First-principles data

| crystal | space group | method | V/N [Å³ per atom] |
|---|---|---|---|
| LaMnGa | P4/nmm, #129 | DFT-PBEsol | 21 |
| Au4AgIn | Cmmm, #65 | DFT (r2SCAN) | 18 |